Y8CuGe5 (I-4)
functional: r²SCAN
net magnetic moment μ: 0.06 μB/atom

GdTcSi (P4/nmm)
functional: r²SCAN
net magnetic moment μ: 0.00 μB/atom

Ni2CoTeO6 (R3)
functional: r2SCAN+U
net magnetic moment μ: 0.00 μB/atom

Rb2ReF6 (P-3m1)
functional: r²SCAN
net magnetic moment μ: 0.00 μB/atom